Calculated properties

Ni2CuIn (I4/mmm, no. 139) | PBEsol | D(E) averaged from about 0.2 eV below to about 0.2 eV above E_F 0.371 states/eV per atom | mean magnitude of the group velocity on the Fermi surface 6.544 10⁵ m/s | isotropic shear modulus μ (Hill approximation) 60.85 GPa | Young's modulus (Voigt–Reuss–Hill average) 162.7 GPa | elastic stiffness c11 223.7 GPa | elastic stiffness c12 125.2 GPa
V5Co (Cmmm, no. 65) | vdW-DF3-opt1 | D(E) averaged from about 0.2 eV below to about 0.2 eV above E_F 0.991 states/eV per atom
Ca2MgGa3 (R-3m, no. 166), fixed Ca2MgAl3 cell | HSE06 | D(E) averaged from about 0.2 eV below to about 0.2 eV above E_F 0.430 states/eV per atom
ZrTa5Pt2 (P-4m2, no. 115), fixed TiTa5Pt2 cell | LAK | D(E) averaged from about 0.2 eV below to about 0.2 eV above E_F 0.665 states/eV per atom
BaPt2Ga2 (I4/mmm), on the lattice of BaAu2Ga2 | vdW-DF-cx | D(E) averaged from about 0.2 eV below to about 0.2 eV above E_F 0.558 states/eV per atom
BaScGa (P4/nmm) | HISS | D(E) averaged from about 0.2 eV below to about 0.2 eV above E_F 0.243 states/eV per atom
Y2ZnGa3Al4 (P-4m2, no. 115) | HISS | D(E) averaged from about 0.2 eV below to about 0.2 eV above E_F 0.343 states/eV per atom
ordered TiS0.5Se0.5Te (P3m1, no. 156), -3.6% biaxial strain parallel to (0001), zero out-of-plane strain | LDA | D(E) averaged from about 0.2 eV below to about 0.2 eV above E_F 0.510 states/eV per atom | strain energy per atom 25.35 meV/atom | average in-plane stress (σ_xx + σ_yy)/2 (tensile > 0) -5.450 GPa
Zn2LaInSi (I4mm), on the lattice of Mg2LaInSi | PBEsol | D(E) averaged from about 0.2 eV below to about 0.2 eV above E_F 0.579 states/eV per atom | free-carrier plasma energy averaged over all directions 4.355 eV | in-plane Drude plasma frequency 4.137 eV | ω_p ∥ c 4.762 eV | ρ × λ (directional average) 14.63 10⁻¹⁶ Ω m² | in-plane ρλ product 15.71 10⁻¹⁶ Ω m²
Nb2Si3C5 (P3m1, no. 156) | SCAN | D(E) averaged from about 0.2 eV below to about 0.2 eV above E_F 0.345 states/eV per atom
TaVNi6 (Cmmm, no. 65) | r2SCAN | D(E) averaged from about 0.2 eV below to about 0.2 eV above E_F 0.525 states/eV per atom
Au3Si (P6_3/mmc, no. 194) | r2SCAN+SOC | D(E) averaged from about 0.2 eV below to about 0.2 eV above E_F 0.268 states/eV per atom
CaRu2Sb2 (I4/mmm, no. 139) | HSEsol | D(E) averaged from about 0.2 eV below to about 0.2 eV above E_F 0.249 states/eV per atom
Ta3Mo2Rh (P4/mmm, no. 123) | rev-vdW-DF2 | D(E) averaged from about 0.2 eV below to about 0.2 eV above E_F 0.669 states/eV per atom
Ru3Ni2Al5 (P2/m, no. 10) | r2SCAN | D(E) averaged from about 0.2 eV below to about 0.2 eV above E_F 0.212 states/eV per atom
Cd3Ag (Cmmm, no. 65) | r2SCAN+SOC | D(E) averaged from about 0.2 eV below to about 0.2 eV above E_F 0.291 states/eV per atom | mean magnitude of the group velocity on the Fermi surface 11.43 10⁵ m/s
WAlO4 (Cmmm, no. 65), (001) biaxial strain, ε = +2% | r2SCAN-L | D(E) averaged from about 0.2 eV below to about 0.2 eV above E_F 0.186 states/eV per atom | strain energy per atom 11.73 meV/atom | average in-plane stress (σ_xx + σ_yy)/2 (tensile > 0) 9.793 GPa
SrLa2Zn3 (P4/mmm), on the lattice of CaLa2Zn3 | N12 | D(E) averaged from about 0.2 eV below to about 0.2 eV above E_F 0.840 states/eV per atom
Ca2Cu2Sn (Cmmm), on the lattice of Y2Cu2Sn | HSE06 | D(E) averaged from about 0.2 eV below to about 0.2 eV above E_F 0.432 states/eV per atom
D022 VNi3, [100]–[001] shear strain: +3.38% | HSE06 | D(E) averaged from about 0.2 eV below to about 0.2 eV above E_F 0.356 states/eV per atom | mean magnitude of the group velocity on the Fermi surface 4.598 10⁵ m/s | strain energy per atom 5.397 meV/atom | stress in shear 4.759 GPa
W3Ge (P4/mmm, no. 123), fixed V3Ge cell | HISS | D(E) averaged from about 0.2 eV below to about 0.2 eV above E_F 0.375 states/eV per atom | mean magnitude of the group velocity on the Fermi surface 7.861 10⁵ m/s
MoAlO4 (Cmmm, no. 65) | HSE06 | D(E) averaged from about 0.2 eV below to about 0.2 eV above E_F 0.062 states/eV per atom
Ta4Mo (C2/m, no. 12) | r2SCAN+SOC | D(E) averaged from about 0.2 eV below to about 0.2 eV above E_F 1.035 states/eV per atom
YGe3 (Cmcm, no. 63) | r2SCAN+D3(BJ)-ATM | D(E) averaged from about 0.2 eV below to about 0.2 eV above E_F 0.289 states/eV per atom